Simulation summary

We ran RPA@r²SCAN on orthorhombic In₂BiSbO₈ (Immm) and found that its enthalpy of mixing ΔH_mix from the Cmmm end members InBiO₄ and InSbO₄ is 2.48 meV atom⁻¹.